When CSi2O6 (space group C222) is calculated with PW91, the me* is 0.92 m_0.
We ran r2SCAN on cubic SnTiO3 (space group Pm-3m, cubic) (remark: doubtful) and found that its me* is 0.69 m_0.
When ordered Hf0.25Zr0.75O2 (space group P-4m2, tetragonal) (+1.5% biaxial strain in the (001) plane, other dimensions held) is calculated with PBE, the me* is 0.87 m_0.
We ran PBE on Pb4SSeTe2 (space group Pmm2) (+0.8% biaxial strain in the (001) plane) (remark: doubtful: the result may have an error that comes from the set-up or the analysis) and found that its me* is 0.18 m_0.